DFT results

Q: What does DFT (PBEsol) give for NdAs2O4Cl (P4/mmm)?
A: The magnetic moment is 0.36 μB/atom.

Task: estimate the hybrid DFT (HSE06) result for rhombohedral KIn₂TiCl₆ (No. 146) (-3% strain along the [11̄00] axis, no transverse cell relaxation).
Answer: magnetic moment 0.10 μB/atom

Q: What does PBEsol+SOC give for trigonal Fe₆BN₂ (No. 162) (15 GPa)?
A: The magnetic moment is 0.92 μB/atom.

Task: estimate the DFT-LDA result for hexagonal CrIr₃ (No. 194) (+1.5% strain applied along the [0001] axis).
Answer: magnetic moment 0.00 μB/atom

Task: estimate the HISS result for K2CuC2O6 (Fdd2) (at 6 GPa).
Answer: magnetic moment 0.09 μB/atom

Task: estimate the HISS result for Sc3Ag3VS8 (R-3m).
Answer: magnetic moment 0.12 μB/atom

Task: estimate the HISS result for rhombohedral CdLa₂MnO₆ (No. 146) (ordered R3 structure with 57% unlike-atom pairs).
Answer: magnetic moment 0.30 μB/atom

Task: estimate the DFT (r2SCAN) result for tetragonal IrCoGa₂ (No. 123).
Answer: magnetic moment 0.15 μB/atom